[B3PW91] tetragonal barium carbide (space group I4/mmm): calculated electronic band gap = 3.2 eV